Computed values

| formula | system | method | remark | result |
|---|---|---|---|---|
| amorphous SiO$_2$ film surface with an areal OH density of 4.1/nm² | reaction [CH3O3S]* + Hf(NMe2)4 → NMe2* + [CH3O3S]Hf(NMe2)3 (Hf(NMe2)4 = tetrakis(dimethylamido)hafnium) at a full inhibitor layer of methanesulfonic acid (bound by MeSO3H + OH* → CH3SO3* + H2O; 3.4 per nm²), 1.45 nm² periodic slab, gas held at 10 Pa | transition-state theory on r²SCAN+rVV10 | not checked against measurements; an unconfirmed saddle; one patch of a glass that a learned potential made; the slab has a lower form; with estimated vibrations | activation energy of the reaction from the adsorbed state, from the local Arrhenius slope at 250 °C 0.76 eV; log10 of the attempt frequency for reaction from the adsorbed state in s⁻¹ at 250 °C 13.1; lg(k/s⁻¹) for the reaction starting from the adsorbed state, 250 °C 5.8; base-10 logarithm of the reverse rate coefficient in s⁻¹ at 250 °C -0.7; log10 of the reactive sticking probability at 250 °C -8.6 |
| amorphous Si3N4 with 4.3 NH2 and 4.3 NH per nm² | reaction NH2* + pyrrole → NC4H4* + NH3, 1.16 nm² cell, gas at 10 Pa | transition-state theory on ωB97M-V//r²SCAN+rVV10 | r2SCAN+rVV10 missed its lab check on sticking probabilities; its edge-sharing tetrahedra may be unusually reactive; one patch of a glass that a learned potential made; the slab has a lower form; with estimated vibrations | activation energy of the reaction from the adsorbed state, from the local Arrhenius slope at 250 °C 1.62 eV; lg(k/s⁻¹) for the reaction starting from the adsorbed state, 250 °C -4.1; base-10 logarithm of the reverse rate coefficient in s⁻¹ at 250 °C -0.8; log10 of the reactive sticking probability at 250 °C -13.6 |